Computed values

With HSE06@PBE, we obtain for a two-dimensional (2D) nanosheet of BiSbSeTe$_{2}$ (R3m, #160) (3 layers) (remark: doubtful) an electron affinity of 4.33 eV. Calculations on a (11-20)-oriented surface of Ni$_{2}$SbAs (P-6m2, #187) (9.4 Å film) with r2SCAN yield a WF of 4.81 eV.